Computed values

With r2SCAN, we obtain for AgHg (P-3m1) a formation energy per atom of 0.06 eV atom⁻¹.

Calculations on the (01-11) surface of Cd2SF2 (P-3m1) with r2SCAN+rVV10 yield an ionization energy of 5.88 eV.

With r2SCAN+rVV10, we obtain for BaPt2 (P6/mmm) a total magnetic moment per atom of 0.00 μB per atom.

Calculations on lanthanum zirconium oxide (La2Zr2O7) (Fd-3m) with r2SCAN yield a ρ of 6.01 g/cc, an energy relative to the most stable decomposition products of -57 meV per atom and a crystal binding energy relative to isolated atoms of 7.36 eV atom⁻¹. In experiments on it, the density is 6 g/cm³ (pyrochlore, theoretical density from XRD lattice parameter, X-ray diffraction).

With r2SCAN+rVV10, we obtain for NiAs-type magnesium polonide a formation energy per atom of -0.72 eV atom⁻¹.

Calculations on RhPtGe2 (Pmn21) with r2SCAN yield a total magnetic moment per atom of 0.00 μB per atom.

Calculations on Si: silicon with 5 H added, structure 84d7ce with PBEsol yield an E − E_start of -0.92 eV.

With r2SCAN+rVV10, we obtain for the LaPt4B (10-11) surface (P6/mmm) a surface formation energy of 1.84 J m-2.